{"formula": "Cl_O in amorphous In-Zn oxide (In:Zn = 1:3)", "case": "O site, d(O–Zn) = 1.92, 2.15 Å and d(O–In) = 2.17, 2.43 Å in the pristine structure", "xc": "HSE06 (relaxed in HSE06)", "remark": "a learned potential made the glass; not checked against measurements; one site in one model", "ΔE_rxn of O vacancy filling (½Cl2 reference, charge 0 → +1, E_F = E_C, negative when favored) [eV]": -1.62, "ΔE_rxn of O vacancy filling (½Cl2 reference, charge +2 → +1, E_F = E_C, negative when favored) [eV]": -1.53}
{"formula": "nitrided SiO2 on (001) silicon", "case": "regular Si-Si bond with added 2 H (charge 0; 1.3 Å into the Si from the interface; nearest its centre are Si at 1.2 Å, H at 1.3 Å and O at 2.0 Å) in a stack", "xc": "PBEsol on HSE06 geometries", "remark": "atoms' shifts narrowly missed their lab check; one small model of the interface", "defect-induced initial-state Si 2p core-level shift for one atom 4.8 Å from the defect center [eV]": -0.05, "defect-induced initial-state Si 2p core-level shift for one atom 5.0 Å from the defect center [eV]": -0.01, "defect-induced initial-state Si 2p binding-energy shift for one atom 5.1 Å from the defect center (lower-valued of 2 site types at that distance) [eV]": -0.11, "defect-induced Si 2p BE shift without final-state effects (mean of 2 atoms 5.1 Å from the defect center, higher signed value of the 2 site types there) [eV]": -0.04, "defect-induced initial-state O 1s core-level shift for one atom 5.5 Å from the defect center [eV]": -0.01}
{"formula": "dissociative electron capture by gaseous FCO to give CF + O⁻", "xc": "r2SCAN-D4//ωB97X-D3(BJ)", "remark": "not checked against measurements", "E_th (thermochemical, 0 K) [eV]": 5.63}
{"formula": "addition WOCl4(g) + BCl3(g) → W(BCl2O)Cl5(g)", "xc": "r2SCAN-D4//ωB97X-D3(BJ)", "remark": "not checked against measurements", "enthalpy change at 298 K from the separated reactants to the singlet activated complex of step 1 of 2 [kJ mol⁻¹]": 45.7}
{"formula": "the aqueous equilibrium [Ga(C2H3N3)(H2O)5]³⁺ + C2H3N3 ⇌ [Ga(C2H3N3)2(H2O)4]³⁺ + H2O", "case": "ligand, in any protonation state: 1,2,4-triazole", "xc": "LC-ωPBE-D3(BJ)/SMD//B3LYP-D4 with no outer waters", "remark": "the same calculation in ωB97M-V/SMD missed its lab check; the method's mean absolute error on like measurements is 8.8 log units", "lg K for complex formation at 25 °C": 3.8}
{"formula": "sublimation Cu(O2CtBu)(s) → Cu(O2CtBu)(g)", "case": "1D chain structure, P-1, 10 f.u. per primitive cell", "xc": "r2SCAN-D4//rev-vdW-DF2", "remark": "the same calculation in rev-vdW-DF2 missed its lab check on differences between like compounds", "static sublimation energy without vibrational contributions [kJ mol⁻¹]": 295.7, "enthalpy of sublimation at 298 K, estimated as the static sublimation energy minus 2RT [kJ mol⁻¹]": 290.7, "D4 London dispersion contribution to the sublimation energy (no vibrations) [kJ mol⁻¹]": 36.6}
{"formula": "bare Ru(0001) surface", "case": "(2,4-dimethylpentadienyl)(ethylcyclopentadienyl)ruthenium adsorbed on a full inhibitor layer of pyridine (bound by pyridine → pyridine*; 2.5 per nm²), less one molecule per cell,, simulation cell cross-section 1.57 nm²", "xc": "r2SCAN+rVV10", "d(C_ads–Ru_surf), shortest [Å]": 2.35, "z(Ru, precursor) − z(top heavy atom, undisturbed layer) [Å]": 2.0, "net Bader charge on the adsorbed molecule [e]": -0.14}
{"formula": "wurtzite GaN containing 8.33 at.% gadolinium relative to total cations", "case": "(0001)-oriented film at -2% biaxial strain, single Ga44Gd4N48 special quasirandom structure, monodomain", "xc": "PBEsol", "remark": "not checked against measurements", "piezoelectric modulus e33 [C m⁻²]": 0.66, "piezoelectric modulus e31 [C m⁻²]": -0.62, "piezoelectric modulus e15 [C m⁻²]": -0.42, "effective piezoelectric stress coefficient e31,f of a clamped film [C m⁻²]": -0.84}
{"formula": "a-Si3N4 slab carrying 4.3 F and 4.3 NH per nm² of surface", "case": "etch step (*N)2SiF2 + COF2(g) → (*N)SiF3 + *N(COF) (COF2 breaking the Si-N back bond; once the site has reacted with 1 HF), Si site with initial bond lengths Si-F 1.58, 1.58 Å and Si-N 1.72, 1.74 Å, breaking the 1.72 Å bond, 1.16 nm² cell", "xc": "r2SCAN+rVV10", "remark": "its edge-sharing tetrahedra may be unusually reactive; one patch of a glass that a learned potential made; one site of one small amorphous model; the surface is metastable, as it has a lower form", "new Si-F bond length in the product [Å]": 1.58, "new N-C bond length in the product [Å]": 1.37}
{"formula": "F⁻ + Nb channel in DEA to gaseous NbF", "xc": "ωB97M-V//ωB97X-D3(BJ)", "remark": "not checked against measurements", "E_th (thermochemical, 0 K) [eV]": 2.54}
{"formula": "antipolar o-ZrO2 (Pbca) containing 6.25% La and 3.12% Ce on a cation basis plus compensating V_O on 1.56% of the O sublattice", "case": "fully relaxed, single Zr29La2CeO63 SQS", "xc": "r2SCAN+rVV10", "effective coordination of La atoms": 6.6, "mean interatomic distance from La to its bonded neighbors [Å]": 2.394, "effective coordination of Zr atoms": 6.7, "mean interatomic distance from Zr to its bonded neighbors [Å]": 2.149, "effective coordination of Ce atoms": 6.7, "mean interatomic distance from Ce to its bonded neighbors [Å]": 2.274}
{"formula": "gallium(III) arsenide (GaAs)", "case": "H substituting for As, charge state +2, off-center H, free-carrier scattering neglected, defect concentration 1×10²⁰ cm⁻³", "xc": "r2SCAN + T-matrix and Boltzmann transport", "remark": "this method missed its lab check on dopants that give free carriers; the defect's scattering is probably a little low; rough, as an atom is too loosely held to be harmonic", "average rate of phonon scattering by defects at 0.5 THz from bond-stiffness changes alone [ns⁻¹]": 0.58, "average rate of phonon scattering by defects at 1 THz from bond-stiffness changes alone [ns⁻¹]": 100, "average rate of phonon scattering by defects at 1.5 THz from bond-stiffness changes alone [ns⁻¹]": 43, "average rate of phonon scattering by defects at 2 THz from bond-stiffness changes alone [ns⁻¹]": 110, "average rate of phonon scattering by defects at 3 THz from bond-stiffness changes alone [ns⁻¹]": 81, "average rate of phonon scattering by defects at 4 THz from bond-stiffness changes alone [ns⁻¹]": 31}
{"formula": "gallium(III) nitride (GaN)", "sg": "P6_3mc", "case": "B4 structure, uniaxial strain ε_zz with z ⊥ (0001), ε_xx = ε_yy = 0", "xc": "HSE06 on r2SCAN geometries", "remark": "on a coarse k-mesh that may miss the band edges", "E_g at the highest stress reached with r2SCAN [eV]": 1.74}
{"formula": "H-transfer step from adsorbed HCOOH to the Ir(111) surface, HCOOH* → HCOO* + H*", "xc": "optB88-vdW//rev-vdW-DF2", "remark": "not checked against measurements", "reaction energy with each species adsorbed separately [eV]": -0.63}
{"formula": "MoSi2", "sg": "I4/mmm", "case": "C11b structure, in uniaxial strain normal to (100), lateral lattice held", "xc": "r2SCAN", "remark": "past the first instability in r2SCAN", "ρv² of the slowest elastic wave at 18% elongation [GPa]": 55.9}
{"formula": "α-quartz SiO2", "sg": "P3221", "case": "Zn on Si's site, in its lowest form at each charge", "xc": "HSE06", "remark": "not checked against measurements", "acceptor level (0/−1) above E_v [eV]": 2.37}
{"formula": "amorphous In-Ga-Zn oxide (In:Ga:Zn = 2:1:1)", "case": "O atom (neighbours Ga at 1.83 Å (which has 4 O), Zn at 1.92 Å (4 O), In at 2.17 Å (5 O), In at 2.63 Å (6 O); 2.9 Å from the defect) at an O vacancy (charge +2; the missing O was bonded to 2 In and 1 Ga; nearest metals In at 2.3 Å, Ga at 2.4 Å, In at 2.4 Å, In at 2.7 Å and Ga at 3.5 Å)", "xc": "LAK ΔSCF on r2SCAN geometries", "remark": "not checked against measurements; a learned potential made the glass; includes a lasting rearrangement of the glass; without the cell's charged background, about 0.2 eV higher per unit of positive charge", "O 1s chemical shift in binding energy, referenced to the average of all O sites in the defect-free film [eV]": 0.54}
{"formula": "a free-standing (110) film of 8 cation layers cut from monoclinic (P21/c) ZrO2", "case": "2×1 cell, bare", "xc": "r2SCAN+rVV10", "remark": "not checked against measurements", "eff. coordination no., cation layer 1 from the surface, avg. of both faces": 5.3, "eff. coordination no., cation layer 2 from the surface, avg. of both faces": 6.5, "eff. coordination no., cation layer 3 from the surface, avg. of both faces": 6.7, "eff. coordination no., cation layer 4 from the surface, avg. of both faces": 6.7}
{"formula": "amorphous Al2O3 with 7.2×10¹⁴ OH/cm²", "case": "reaction C4H4N* + H* → pyrrole at a full inhibitor layer of pyrrole (bound by pyrrole + OH* → C4H4N* + H2O; 2.7 per nm²), simulation cell cross-section 1.11 nm²", "xc": "transition-state theory on rev-vdW-DF2//r2SCAN+rVV10", "remark": "r2SCAN+rVV10 missed its lab check on layers' densities and losses; one patch of a glass that a learned potential made; the slab has a lower form", "log10(net TOF / s⁻¹) at 150 °C, without competing reactions": 7.6, "log10(net TOF / s⁻¹) at 250 °C, without competing reactions": 8.7, "log10(net TOF / s⁻¹) at 350 °C, without competing reactions": 9.4, "log10(net TOF / s⁻¹) at 450 °C, without competing reactions": 9.9}
{"formula": "NbCl5 adsorbed on the amorphous HfO2 surface carrying 6.7 OH per square nanometre", "case": "undissociated, 0.84 molecules/nm²", "xc": "rev-vdW-DF2//r2SCAN+rVV10", "remark": "not checked against measurements; one small patch, and a learned potential made the glass; a bond of the surface opens", "adsorption energy (negative if bound) [eV]": -2.09}
{"formula": "ordered Hf0.5Zr0.5O2", "sg": "Pc", "case": "Si–O defect pair (Si_{Hf}–O_{i}), polar orthorhombic host with alternating hafnium and zirconium (001) planes, -2 charge state, on two oxygen sites, one with 2 Hf neighbors at 2.04–2.13 Å and 1 Zr at 2.17 Å, one with 2 Zr at 2.03–2.16 Å and 1 Hf at 2.13 Å", "xc": "r2SCAN", "remark": "such values missed their lab check, which had only other elements", "defect-induced change in the 3d binding energy of one zirconium atom 2.5 Å from the center of the defect (initial-state model, relative to the perfect crystal) [eV]": -0.48, "defect-induced change in the 3d binding energy of one zirconium atom 3.1 Å from the center of the defect (initial-state model, relative to the perfect crystal) [eV]": -0.14, "initial-state ΔE_B(Zr 3d), defective minus perfect crystal, for a single atom 3.5 Å from the defect centre (lower signed value of 2 site types there) [eV]": -0.39, "Zr 3d BE(defective) − BE(pristine), initial state only, single atom, higher-valued of 2 kinds of site at 3.5 Å from the defect centre [eV]": -0.17, "defect-induced change in the 3d binding energy of one zirconium atom 5.0 Å from the center of the defect (initial-state model, relative to the perfect crystal) [eV]": -0.49}
{"formula": "AlF3/α-AlF3(01-12) with one AlF3 unit added", "case": "reaction Al(acac)* + 2 F* → AlF2(acac)(g) at the added Al atom (originally bonded to 5 F), 1.92 nm^2 surface supercell", "xc": "RPBE//r2SCAN+rVV10", "remark": "not checked against measurements; a state may be metastable", "desorption energy of the etching product [eV]": 0.41}
{"formula": "anatase TiO2:Mg,Sb (1 Mg and 2 Sb at Ti sites, 8-formula-unit cell)", "case": "lowest-energy configuration found, zero stress, space group P2, axes of the ideal anatase cell with a ≤ b", "xc": "PBEsol", "remark": "the same calculation in PBEsol on the r2SCAN+rVV10 structure missed its lab check", "optical dielectric constant along the a axis": 5.37, "optical dielectric constant along the b axis": 5.37, "optical-frequency dielectric constant for E ∥ c": 5.17}
{"formula": "Ta in place of Hf at the 180° domain wall on (010) in polar orthorhombic (Pca21) HfO2", "case": "with the tetragonal pattern reversed and the polar layers in register, which is locally Pbca, charge +1, defect at (0, 0, 0) of the non-polar parent's cell, one defect per 53 Å² of wall", "xc": "r2SCAN+rVV10", "distance from Ta to its nearest bonded neighbor at the lowest-energy domain-wall site [Å]": 1.92, "net Bader charge of Ta at its preferred position at the wall [e]": 3.05, "min. Ta bond length (preferred domain) [Å]": 1.92, "net Bader charge of Ta in the lower-energy domain [e]": 3.05}
{"formula": "H interstitial near the amorphous HfO2/amorphous InGa3Zn2O8 interface", "case": "0.9 Å inside a-InGa3Zn2O8 from interface 1, O coordination number 1 (q = +1) and 1 (q = -1)", "xc": "r2SCAN", "remark": "one site in one model; one charge is only metastable; the glass itself may hold the carrier; includes a wider rearrangement of the stack; the H stays a proton, with its electrons on the stack's own atoms; the same calculation in HSE06 missed its lab check", "E(0/-1) − E_V, with E_V of amorphous InGa3Zn2O8 [eV]": 1.90}
{"formula": "Si/Ti-terminated Ti5Si3(0001) with one Ti atom 3.8 Å below the surface replaced by B", "case": "B shifts off the site during geometry optimization", "xc": "BEEF-vdW on rescaled rev-vdW-DF2 geometries", "remark": "the same calculation in rev-vdW-DF2 missed its lab check on pure metals", "energy change on replacing one titanium atom with boron drawn from gaseous BH3 less 3/2 H2, the removed atom going to solid titanium [eV]": 2.09}
{"formula": "ferroelectric lithium tantalate", "case": "Ru substituting for Ta", "xc": "r2SCAN", "distance between Ru and its nearest neighbor O in the +3 charge state [Å]": 1.80, "magnitude of the Ru displacement from its lattice site for defect charge +3 [Å]": 0.08, "distance between Ru and its nearest neighbor O in the +2 charge state [Å]": 1.80, "magnitude of the Ru displacement from its lattice site for defect charge +2 [Å]": 0.05, "distance between Ru and its nearest neighbor O in the +1 charge state [Å]": 1.85, "magnitude of the Ru displacement from its lattice site for defect charge +1 [Å]": 0.04}
{"formula": "a-In–Ga–Zn–O with cation ratio In:Ga:Zn = 1:1:2", "case": "Zn atom (bonded to 5 O; to 4 O without the defect; 1.87 Å from the defect) at an O vacancy (charge +2; the missing O was bonded to 2 Ga and 1 Zn; nearest metals Zn at 1.9 Å, Ga at 2.2 Å, Zn at 2.5 Å, Zn at 2.6 Å and Ga at 2.9 Å)", "xc": "HSE06 on r2SCAN geometries", "remark": "such values missed their lab check; a learned potential made the glass; includes a lasting rearrangement of the glass", "QCC C_Q for Zn-67 [MHz]": 16.8}
{"formula": "antiparallel bilayer of WS2 in AbA CbC stacking", "case": "sites labeled bottom to top, uppercase for anions and lowercase for cations", "xc": "HSE06 on r2SCAN+rVV10 geometries", "remark": "not checked against measurements", "VBM at Γ relative to the vacuum level above [eV]": -5.775, "share of the VBM partial charge density in layer 1 from the bottom [%]": 50, "share of the VBM partial charge density in layer 2 from the bottom [%]": 50, "E_CBM(K) − E_vac (top side) [eV]": -3.807, "fraction of the CBM state localized on layer 1 from the bottom [%]": 50, "fraction of the CBM state localized on layer 2 from the bottom [%]": 50}
{"formula": "removal of a neutral C6H6 fragment from Mo(C6H6)(CO)⁺ in vacuum to leave Mo(CO)⁺", "xc": "ωB97M-V//ωB97X-D3(BJ)", "remark": "not checked against measurements", "dissociation energy at 0 K [eV]": 2.54}
{"formula": "atomic silicon adsorbed as a layer on Co(0001)", "case": "cell cross-section 0.85 nm^2", "xc": "rev-vdW-DF2", "remark": "lies above a mixture of thinner and denser layers in rev-vdW-DF2", "work function Φ at 4.7 nm⁻² [eV]": 5.07, "mean net charge per adsorbate from Bader analysis, coverage 4.7 per nm² [e]": 0.19, "work function Φ at 7.1 nm⁻² [eV]": 4.97, "mean net charge per adsorbate from Bader analysis, coverage 7.1 per nm² [e]": 0.20, "work function Φ at 9.4 nm⁻² [eV]": 4.95, "mean net charge per adsorbate from Bader analysis, coverage 9.4 per nm² [e]": 0.16}
{"formula": "a-In–Ga–Zn–O with cation ratio In:Ga:Zn = 4:2:3", "case": "O atom (bonded to 2 In and 1 Zn; 3.25 Å from the defect) at interstitial H (charge -1; as H on metal; nearest metals Ga at 1.6 Å, Zn at 2.0 Å, In at 2.7 Å, Zn at 3.0 Å and Zn at 3.3 Å)", "xc": "r2SCAN", "remark": "not checked against measurements; a learned potential made the glass; usually not the lowest form at this charge; without the cell's charged background, about 0.2 eV higher per unit of positive charge; with the core hole its sign may differ", "O 1s XPS binding energy shift (initial-state approximation) referenced to the mean of all O sites in the defect-free film [eV]": -0.78, "defect-induced initial-state shift in the O 1s binding energy of the same atom [eV]": -0.15}